First-principles data

rev-vdW-DF2//r²SCAN+rVV10 gives the ligand transfer F* + SiHCl(CH3)2 → Cl* + SiHF(CH3)2, which hands Cl to a top Al atom (originally bonded to 2 O and 2 F) on amorphous Al2O3 with 7.2 F per nm² (1.11 nm² cell) (remark: not checked against measurements; one patch of a glass that a learned potential made; the surface is metastable, as it has a lower form) an energy of adsorption before the reaction step (negative if bound) of -0.78 eV, a ΔE_r from isolated reactants to desorbed products of -0.12 eV, an energy of the adsorbed products relative to the separated reactants, before desorption of -0.44 eV and an energy of the desorbed gaseous product relative to its adsorbed state of 0.33 eV.
RPBE//r²SCAN+rVV10 predicts that the etch step (*Si)2(*SiCl)Si• + CF4(g) → (*Si)2(*SiCl)SiF + CF3(g) (the dangling bond taking F from CF4) on Cl-terminated Si(100)-(2×1) (one Cl per dimer atom) (simulation cell of 1.18 nm²) (remark: not checked against measurements) has an energy change on adsorption of the intact reactant (negative if bound) of 0.08 eV, a relative energy of the separated products (separated reactants = 0) of -0.23 eV, a reaction energy ΔE_r (free reactants to adsorbed products, desorption excluded) of -0.11 eV and an energy required to desorb the volatile reaction product of -0.12 eV.
HSE06-D3(BJ)//r²SCAN+rVV10 with a ωB97M-V cluster correction predicts that the etch step (*Ge)2SiCl2 + HCl(g) → (*Ge)SiCl3 + *GeH (HCl breaking the Si-Ge back bond; once the site has reacted with 1 Cl2) on Si0.5Ge0.5(100)-(2×1), with one Cl on each dimer atom (at the Si that starts bonded to Cl at 2.03, Cl at 2.09, Ge at 2.37 and Ge at 2.43 Å, whose 2.37 Å bond breaks, 1.22 nm² cell) (remark: not checked against measurements; includes the strain of a crowded layer; one random arrangement of the alloy) has an energy change on adsorption of the intact reactant (negative if bound) of -0.17 eV.
ωB97M-V//r²SCAN+rVV10 with a CCSD(T) cluster correction gives the reaction O-H* + Si(nPr)(OMe)3 → O-Si(OMe)3* + C3H8 (first ligand exchange) on amorphous SiO2 with 4.1 OH per nm² (1.45 nm² cell) (remark: not checked against measurements; one patch of a glass that a learned potential made) an energy of adsorption before reaction, with negative values for bound states of -1.46 eV, a reaction energy after desorption of the gaseous product, relative to the separated reactants of -2.16 eV, an E(adsorbed products) − E(separated reactants), before desorption of -2.56 eV and an energy needed to release the adsorbed product into the gas phase of 0.40 eV.
rev-vdW-DF2//r²SCAN+rVV10 gives the reaction C2H4(g) → C2H4* (addition to dangling bonds; one C atom bonds to the bare site) at a bare C atom on otherwise H-covered diamond(001)-2×1 (a neighbouring C bears H, 1.01 nm² cell) (remark: not checked against measurements) an energy of adsorption before reaction, with negative values for bound states of -0.17 eV and an overall reaction energy, from the separated reactants to the product of -1.02 eV.
ωB97M-V//r²SCAN+rVV10 with a CCSD(T) cluster correction gives the reaction N-H* + SiH2Cl2 → N-SiH2Cl* + HCl (first ligand exchange) on beta-Si3N4 (0001) surface, 6.0 NH2/nm² + 6.0 NH/nm² (A = 1.50 nm² per surface cell) (remark: not checked against measurements) an energy of adsorption before reaction, with negative values for bound states of -0.49 eV, a reaction energy after desorption of the gaseous product, relative to the separated reactants of -0.04 eV, an E(adsorbed products) − E(separated reactants), before desorption of -0.60 eV and an energy needed to release the adsorbed product into the gas phase of 0.56 eV.
rev-vdW-DF2//r²SCAN+rVV10 predicts that the etch step *HfBr + HBr(g) → *HfBr-Br + H (on 1 O) (HBr splitting its H-Br bond; once the site has reacted with 1 HBr) on bare monoclinic HfO2(-111) (1.31 nm² cell) (remark: not checked against measurements) has an energy of adsorption before the reaction step (negative if bound) of -0.68 eV.
RPBE//r²SCAN+rVV10 gives the ligand transfer F* + SnCl4 → Cl* + SnFCl3, which hands Cl to a top Al atom (originally bonded to 5 F) on α-AlF3(01-12) at the pentacoordinated surface site (surface area of 1.92 nm² per cell) (remark: not checked against measurements) an energy of adsorption before the reaction step (negative if bound) of 0.19 eV.
HSE06-D3(BJ)//r²SCAN+rVV10 predicts that the etch step (*Ge)3GeF + HF(g) → (*Ge)2GeF2 + *GeH (HF breaking the Ge-Ge back bond) on (111)-oriented germanium in which every top surface atom carries one F atom (simulation cell of 1.25 nm²) (remark: not checked against measurements; a structure isn't fully relaxed) has an energy change on adsorption of the intact reactant (negative if bound) of -0.25 eV and an energy of the product state with respect to the non-interacting reactants of 0.72 eV.
rev-vdW-DF2//r²SCAN+rVV10 gives the reaction Si2H6(g) → SiH3* + SiH3* (dissociative adsorption; SiH3 goes to the Si atom and SiH3 to the C atom) at the two atoms of one dimer (bare Si and bare C) on otherwise H-covered Si(001) with a (2×1) reconstruction (A = 2.36 nm² per surface cell) (remark: not checked against measurements) an energy of adsorption before reaction, with negative values for bound states of -0.46 eV and an overall reaction energy, from the separated reactants to the product of -2.49 eV.